1. the gas-phase dissociative electron attachment e⁻ + Mn(OH)(hfac) → Mn(OH) + hfac⁻, hfac: hexafluoroacetylacetonato: ωB97M-V//ωB97X-D3(BJ) (remark: not checked against measurements) thermochemical reaction threshold ΔE(0 K) 0.73 eV